{"formula": "HfOS", "sg": "P4/nmm, #129", "xc": "r2SCAN+rVV10", "volume per atom [Å3/atom]": 13.4}